DFT results

Calculations on Sr2NiZnGa2 (space group Ibam) with r2SCAN meta-GGA yield a states at the Fermi level of 0.63 per eV per atom.